formula & space group & system & functional & remark & result \\
\hline
Mo2SeTe3 & P2/m & sheet, 4 layers & LDA & - & calculated smallest direct gap 0.955 eV \\
YGeBi & Cmcm, orthorhombic & $\mathrm{V_{Y}}^{0}$ center, 30-atom host supercell, chemical potentials taken from the elemental phases & r2SCAN & doubtful & formation enthalpy 3.4 eV \\
PoSe & P4/mmm, tetragonal & - & PBEsol & - & volume 29 Å³/atom \\
gallium aluminum nitride Ga$_2$Al$_3$N$_5$ & C2/m, monoclinic & $\mathrm{O_{i}}^{0}$ center, 40-atom host supercell, chemical potentials taken from the elemental phases & MACE-MPA-0 (machine-learned potential) & - & formation enthalpy 1.8 eV \\
CdAg$_2$SiS$_4$ & I$\bar{4}$2m, tetragonal & - & LDA & - & average electron effective mass 0.16 m_0 \\
RbPt2Se3 & R-3m & S substituting for Se, 1 in 12 & HSE06 & doubtful: it includes the strain energy of another functional's geometry & energy of substitution 0.0 eV \\
Y-Ag-Al compound YAg$_8$Al$_4$ & C2/m, monoclinic & $\mathrm{Pb_{Ag}}$ center (12-fold site), sublattice concentration 1/16 & optB88-vdW & - & average DOS within approximately ±0.4 eV of the Fermi level 0.320 states/eV per atom \\
Ta-Mo-Co compound Ta$_6$Mo$_5$Co & Immm, orthorhombic & (001)-oriented surface, 13.5 Å slab & optPBE-vdW & - & calculated bandgap energy 0.0 eV \\
Ag7In3 & C2/m & (100) surface, 21.9 Å film & HSE06 & doubtful: it includes the strain energy of another functional's geometry & γ$_{surf}$ 0.8 J m⁻² \\
Ti-Pd-In compound TiPdIn & P6$_3$/mmc, hexagonal & (10$\bar{1}$0)-oriented surface, 16.0 Å slab & r2SCAN & - & mean NN distance 2.674 angstrom; film thickness (nucleus to nucleus) 15.00 angstrom; shortest interatomic distance 2.591 angstrom \\
Ba-Mg-Pd compound BaMg$_4$Pd & Pmma, orthorhombic & $\mathrm{V_{Ba}}^{0}$ center, 24-atom supercell & r2SCAN & - & average outward displacement of the defect's nearest neighbors -0.052 angstrom; maximum host-atom displacement Δr$_{max}$ 0.202 angstrom \\
magnesium tin nitride MgSnN$_2$ & - & film, in (100) orientation,, approximately 9 Å in thickness, {10-10}-oriented in the parent hexagonal frame, silicon in place of the outermost tin & PBEsol & - & E$_{vac}$ − E$_{CBM}$ 4.0 eV \\
titanium gold carbide Ti$_3$AuC & Pm$\bar{3}$m, cubic & $\mathrm{B_{C}}$ center, sublattice concentration 1/8 & AM05 & - & average DOS within approximately ±0.4 eV of the Fermi level 0.712 states/eV per atom \\
V-Mo compound VMo$_{11}$ & Immm, orthorhombic & - & PBEsol & - & wavenumber of the lowest-lying optical phonon at the Brillouin zone centre (negative if imaginary) 147.1 cm-1 \\
W-Fe-Co compound WFeCo$_2$ & P4/mmm, tetragonal & $\mathrm{Cu_{Fe}}$ center, sublattice concentration 1/8 & SevenNet-0 (machine-learned potential) & - & energy of substitution 1.3 eV \\
Al$_2$In$_2$PSb$_3$ & Cmm2, orthorhombic & - & PBEsol & - & v$_t$ (polycrystal) 2.350 km/s; Θ$_D$ (elastic) 253.0 K \\
Mn-Fe-Co-Ni compound MnFe$_8$Co$_3$Ni$_4$ & P4mm, tetragonal & $\mathrm{Ge_{Ni}}$ center (site 4 of 4), Ge doping level: 25% & PBEsol & doubtful & a-axis length 2.517 angstrom; c lattice constant 27.40 angstrom; ⟨d⟩ from the doped site to its 12 NNs 2.508 angstrom; relative change in volume per atom 1.927 % \\
Nb-W-Mo compound NbW$_4$Mo & P3m1, trigonal & (11$\bar{2}$0)-oriented surface, 6.7 Å slab & r2SCAN+SOC & doubtful: it includes the strain energy of another functional's geometry & γ$_{surf}$ 3.4 J m⁻² \\
InGaAsSb & Cm & (010) surface, 8.6 Å film & PET-MAD-S 1.6+D3(BJ) (machine-learned potential) & - & γ$_{surf}$ 0.6 J m⁻² \\
TiHfSi$_2$O$_8$ & Immm, orthorhombic & (001)-oriented surface, 9.6 Å slab & HISS & doubtful: it includes the strain energy of another functional's geometry & γ$_{surf}$ 1.5 J m⁻² \\
indium gallium sulfide InGaS$_2$ & P2$_1$/m, monoclinic & - & r2SCAN+D3(BJ)-ATM & - & volume 27 Å³/atom \\
Sr-La-Ag-In compound SrLaAgIn & - & film, in (110) orientation,, roughly 8 Å in thickness, outermost In sites occupied by Ga & PBEsol & - & mean NN distance 3.175 angstrom; thickness between the outermost atoms 5.864 angstrom; d$_{NN}$ between a substituted site and the rest of the film 3.159 angstrom \\
Cr-Al compound Cr$_5$Al & P4/mmm, tetragonal & (101)-oriented surface, 10.9 Å slab & r2SCAN & doubtful & γ$_{surf}$ 2.4 J m⁻² \\
lanthanum niobium carbide La$_2$Nb$_{25}$C$_{27}$ & I4/mmm, tetragonal & intermediate pair & r2SCAN & doubtful & E(pair) − E(isolated defects) 0.694 eV \\
Y-Pd-Au compound YPd$_3$Au$_4$ & I4/mmm, tetragonal & (100)-oriented surface, 6.1 Å slab & PBEsol & doubtful & average DOS within approximately ±0.2 eV of the Fermi level 0.433 states/eV per atom \\
Ru-Ni-Al compound Ru$_3$NiAl$_6$ & Amm2, orthorhombic & - & PBEsol & - & Θ$_D$ (elastic) 516.5 K \\
Ru4TaNb3C6 & P1 & - & HSEsol & - & average DOS within approximately ±0.4 eV of the Fermi level 0.286 states/eV per atom \\
A15 AuTi$_3$ & - & $\mathrm{W_{Au}}$ center, sublattice concentration 1/8 & PBEsol+SOC & - & average DOS within approximately ±0.4 eV of the Fermi level 1.180 states/eV per atom \\
La-Ir-Pt-Ga compound La$_2$IrPt$_3$Ga$_4$ & C222, orthorhombic & $\mathrm{Zn_{Ga}}$ center (site 2 of 3), sublattice concentration 1/12 & MS-B86bl & doubtful: it includes the strain energy of another functional's geometry & energy of substitution 0.6 eV \\
YSeF & P6$_3$/mmc, hexagonal & $\mathrm{Bi_{Se}}$ center, sublattice concentration 1/18 & PBEsol & - & calculated widest gap in the density of states around E$_F$ 0.821 eV; calculated E$_{LUMO}$ − E$_{HOMO}$ 0.000 eV \\
ZrBaGeO$_5$ & C2/c, monoclinic & - & HSE06 & - & a-axis length 7.176 angstrom; lattice parameter b 9.568 angstrom; c lattice constant 7.644 angstrom \\
CsPSSe$_2$ & Immm, orthorhombic & (110)-oriented surface, 5.7 Å slab & HSE06 & - & ionization energy 5.6 eV \\